ordered Cs0.5Rb0.5H2P (Pm, monoclinic) was studied in r2SCAN, where its calculated band gap equals 2.34 eV.
Within HISS, Cs2FeF5 (P4/mmm) is found to have a calculated band gap of 6.10 eV.
InPd2Ca2 (Immm, orthorhombic) was studied in HSE06, where its calculated band gap equals 0.00 eV.
RaP2O6 (P-31m) was studied in HSE06, where its calculated band gap equals 5.98 eV.
Within HSE06, NaBC (P63/mmc, hexagonal) (+3% (0001) biaxial strain) is found to have a calculated band gap of 1.92 eV.
Within r2SCAN, Al4Au4Sc2YLa (C2/m, monoclinic) (in the LaYSc2Au4Ga4 lattice) is found to have a calculated band gap of 0.00 eV.
Within r2SCAN, Pd3CdMgSi (R3m, rhombohedral) (ε_[1-100] = -1.6%, uniaxial) is found to have a calculated band gap of 0.00 eV.
La2NiPtBi2 (P-4m2) was studied in revTPSS, where its calculated band gap equals 0.00 eV.
Within r2SCAN+SOC, AlTe (Fm-3m, cubic) is found to have a calculated band gap of 0.00 eV.
Within r2SCAN+rVV10, Co4N (Pm-3m) (+0.8% biaxial strain in the (001) plane) is found to have a calculated band gap of 0.00 eV.
SnCdPb2Se4 (P2/m, monoclinic) was studied in mBEEF, where its calculated band gap equals 0.00 eV.
Ga5InN5As (P3m1, trigonal) was studied in PBEsol, where its calculated band gap equals 0.00 eV.
Within DD-RSH-CAM, CaRbCsFI3 (Imm2, orthorhombic) is found to have a calculated band gap of 6.14 eV.
Within r2SCAN, PtNi2Ga (P4/mmm) is found to have a calculated band gap of 0.00 eV.
ZrBaO3 (R-3c, rhombohedral) was studied in LDA, where its calculated band gap equals 3.11 eV. Experiment gives ZrBaO3 (cubic perovskite, Pm-3m) a band gap of 5.3 eV.
Within GW (G₀W₀@r2SCAN), InMnAgS3 (P1, triclinic) (+1% (001) biaxial strain) is found to have a calculated band gap of 1.52 eV.
Within r2SCAN+SOC, IrRhZnGa (F-43m) (+3% biaxial strain in the (110) plane) is found to have a calculated band gap of 0.00 eV.
Fe3LiNa2O6 (C2/m, monoclinic) was studied in optPBE-vdW, where its calculated band gap equals 0.00 eV.
Al2Ga3BAs6 (P3m1, trigonal) (+0.8% (0001) biaxial strain) was studied in CAM-B3LYP, where its calculated band gap equals 3.25 eV.
PbScMg2 (P4/mmm, tetragonal) (in the Mg2ScSn lattice) was studied in HSE06, where its calculated band gap equals 0.00 eV.
ordered Hf0.5Ti0.5Ge (R-3m, rhombohedral) was studied in r2SCAN, where its calculated band gap equals 0.00 eV.
Cs3SO4Cl (P-43m, cubic) was studied in HSE06, where its calculated band gap equals 5.28 eV.
Within HSE06, Cd2Sc (P6/mmm, hexagonal) is found to have a calculated band gap of 0.00 eV.
Within PBEsol, HfSn2GeN4 (Cm, monoclinic) is found to have a calculated band gap of 1.17 eV.
Within HISS, AlGa5InSb7 (R3m, rhombohedral) is found to have a calculated band gap of 0.92 eV.
Na2H6GeO6 (R-3) was studied in HSE06, where its calculated band gap equals 6.21 eV.
Within HSE06, InIr2Hf (Fm-3m, cubic) is found to have a calculated band gap of 0.00 eV.
Within HSE06, AgY2Cd (P4/mmm, tetragonal) (+2.4% (001) biaxial strain) is found to have a calculated band gap of 0.00 eV.
TlLi2AsBr6 (R-3, rhombohedral) was studied in LDA, where its calculated band gap equals 2.03 eV.
Within HSE06, GaZnLa (P4/nmm, tetragonal) is found to have a calculated band gap of 0.00 eV.
BaTeBr (Immm, orthorhombic) was studied in WC, where its calculated band gap equals 0.33 eV.
ordered CuGa0.5In1.5 (P-4m2, tetragonal) was studied in PBEsol, where its calculated band gap equals 0.00 eV.